When the intermediate in the aqueous cleavage of the Ge-Ge bond of GeH2(OH)-GeH3 (a cluster model of germanium) by HF2⁻ with NH4⁺ (3 further explicit waters, etchant at 1 mol/L, its parts already together, direct path with no adduct; at this point: with the bond broken and a new group on the center) is calculated with B3LYP-D4/C-PCM, the Ge-Ge distance (bond to the leaving group) is 4.381 Å, the Ge-F distance (new bond) is 1.815 Å and the angle between the new bond and the bond to the leaving group is 93 degrees.